Simulation summary

BaCd2Sb2 (P-3m1)
functional: DFT (PBEsol)
bulk modulus B: 43 GPa

LaSi$_{6}$ (P4/nbm)
functional: MACE-MPA-0 (machine-learned potential)
bulk modulus B: 98 GPa

InGaSeTe (P-6m2)
functional: PBE+D3(BJ)
bulk modulus B: 28 GPa

TiTaC$_{2}$ (P4/mmm)
functional: DFT (PBE)
bulk modulus B: 291 GPa

LiIn3 (Pm-3m)
functional: DFT (PBEsol)
bulk modulus B: 41 GPa

FePtCo$_{6}$ (Cmcm)
functional: PET-OMat-S (machine-learned potential)
bulk modulus B: 164 GPa

Ca$_{2}$CdZnS$_{4}$ (P4/mmm)
functional: SevenNet-l3i5 (machine-learned potential)
bulk modulus B: 62 GPa

Zn$_{2}$PbSb (Pm)
functional: MACE-MPA-0 (machine-learned potential)
remark: doubtful
bulk modulus B: 48 GPa